Computed values

compound & system & method & remark & result \\
\hline
initially bare a-Al$_2$O$_3$ with 2.7 HBr adsorbed per nm² & reaction HBr(g) → HBr(surface, split or whole), 1.11 nm^2 surface supercell & RPBE//r²SCAN+rVV10 & not checked against measurements; a rebuilt layer, which a real surface needn't reach; one patch of a glass that a learned potential made & mean differential reaction energy over the range from zero to this coverage -1.41 eV; coverage-averaged reaction energy, 0.9 nm⁻² → this coverage -1.10 eV \\
β-phase Si$_3$N$_4$(10$\bar{1}$0) with 4.5 NH$_2$ and 4.5 NH per nm² and 6.0 HCl per nm² adsorbed on it & reaction HCl(g) → HCl(surface, split or whole), 1.32 nm^2 surface supercell & r²SCAN+rVV10 & not checked against measurements & mean differential reaction energy over the range from zero to this coverage -1.14 eV; coverage-averaged reaction energy, 4.5 nm⁻² → this coverage -0.87 eV \\
originally adsorbate-free Si(111) in the (2×2) adatom/rest-atom reconstruction, with 3.9 Cl nm⁻² added by adsorption & reaction Cl(g) → Cl(surface), 1.53 nm^2 surface supercell & rev-vdW-DF2//r²SCAN+rVV10 & r2SCAN+rVV10 missed its lab check on metals & mean differential reaction energy over the range from zero to this coverage -3.97 eV \\
Au(100) + 11.9 H/nm² (adsorbed on the bare surface) & reaction H(g) → H(surface), 1.34 nm^2 surface supercell & r²SCAN+rVV10 & this method missed its lab check & mean differential reaction energy over the range from zero to this coverage -2.28 eV \\
Br-covered GaAs(110) at a coverage of 3.0 Br atoms/nm², starting from the clean surface & reaction 1/2 Br2(g) → Br(surface), 1.35 nm^2 surface supercell & rev-vdW-DF2//r²SCAN+rVV10 & r2SCAN+rVV10 missed its lab check on metals; a rebuilt layer, which a real surface needn't reach & mean differential reaction energy over the range from zero to this coverage -1.58 eV; coverage-averaged reaction energy, 1.5 nm⁻² → this coverage -1.82 eV \\
initially bare rutile GeO2(110), after replacing 3.7 O per nm² by 2 F each & reaction O(surface) + 2 HF(g) → 2 F(surface) + H2O(g), 1.07 nm² cell & RPBE//r²SCAN+rVV10 & not checked against measurements; sensitive to the slab's thickness & mean differential reaction energy over the range from zero to this coverage -0.77 eV; coverage-averaged reaction energy, 2.8 nm⁻² → this coverage -0.27 eV \\
rearranged form of hydroxylated tetragonal SrTiO3(001), SrO-ended, with OH that bridge two Sr and lattice OH, after adsorbing 0.8 HCl per nm² & reaction HCl(g) → HCl(surface, split or whole), 1.21 nm² cell & r²SCAN+rVV10 & not checked against measurements; a rebuilt layer, which a real surface needn't reach & mean differential reaction energy over the range from zero to this coverage -2.13 eV \\
initially bare W(100), after adsorbing 15.0 F per nm² & reaction F(g) → F(surface), 0.80 nm² cell & r²SCAN+rVV10 & this method missed its lab check; r2SCAN+rVV10's magnetism here may be an artefact & mean differential reaction energy over the range from zero to this coverage -5.35 eV \\
rearranged form of bare C54-TiSi$_2$(001), after adsorbing 0.6 N per nm² & reaction N(g) → N(surface), 1.57 nm^2 surface supercell & rev-vdW-DF2//r²SCAN+rVV10 & not checked against measurements; a rebuilt layer, which a real surface needn't reach & mean differential reaction energy over the range from zero to this coverage -6.64 eV \\
initially bare amorphous InGaZnO4, after replacing 7.7 O per nm² by S & reaction O(surface) + 1/2 S2(g) → S(surface) + 1/2 O2(g), 1.16 nm² cell & RPBE//r²SCAN+rVV10 & not checked against measurements; a rebuilt layer, which a real surface needn't reach; one patch of a glass that a learned potential made; the slab may be too thin & mean differential reaction energy over the range from zero to this coverage 0.64 eV \\
initially bare NiSi(010) surface (Pnma, shortest axis b) at an adsorbed N coverage of 7.1 nm⁻² & reaction 1/2 N2(g) → N(surface), 1.13 nm^2 surface supercell & RPBE//r²SCAN+rVV10 & not checked against measurements; a rebuilt layer, which a real surface needn't reach; the starting surface has a lower form & mean differential reaction energy over the range from zero to this coverage -0.54 eV; coverage-averaged reaction energy, 3.5 nm⁻² → this coverage -0.62 eV \\
3.6 I atoms nm⁻² on initially bare CoSi$_2$(111) ending in a Si-Co-Si trilayer & reaction HI(g) → I(surface) + 1/2 H2(g), 1.10 nm^2 surface supercell & RPBE//r²SCAN+rVV10 & not checked against measurements & mean differential reaction energy over the range from zero to this coverage -0.93 eV \\
OH/H$_2$O-terminated GaN(0001) (3:1, one ligand on every top Ga) after HF adsorption at 7.6 nm⁻² & reaction HF(g) → HF(surface, split or whole), 1.05 nm^2 surface supercell & HSE06//r²SCAN+rVV10 & not checked against measurements; a rebuilt layer, which a real surface needn't reach; the polar slab has an unscreened field; the starting surface has a lower form & mean differential reaction energy over the range from zero to this coverage -1.12 eV \\
initially bare Cu2O(111), after adsorbing 14.5 HCl per nm² & reaction HCl(g) → HCl(surface, split or whole), 1.24 nm² cell & RPBE//r²SCAN+rVV10 & not checked against measurements; a rebuilt layer, which a real surface needn't reach & mean differential reaction energy over the range from zero to this coverage -0.77 eV; coverage-averaged reaction energy, 9.7 nm⁻² → this coverage -0.46 eV \\
Ge(100)-(2×1):H (one H on each dimer atom) with 3.1 H per nm² replaced by Br & reaction H(surface) + 1/2 Br2(g) → Br(surface) + 1/2 H2(g), 1.28 nm^2 surface supercell & HSE06//r²SCAN+rVV10 & r2SCAN+rVV10 missed its lab check on metals & mean differential reaction energy over the range from zero to this coverage -1.21 eV \\
Rh(100) + 7.0 I/nm² (adsorbed on the bare surface) & reaction 1/2 I2(g) → I(surface), 1.15 nm^2 surface supercell & rev-vdW-DF2//r²SCAN+rVV10 & r2SCAN+rVV10 missed its lab check; r2SCAN+rVV10's magnetism here may be an artefact & mean differential reaction energy over the range from zero to this coverage -2.08 eV; coverage-averaged reaction energy, 3.5 nm⁻² → this coverage -1.51 eV \\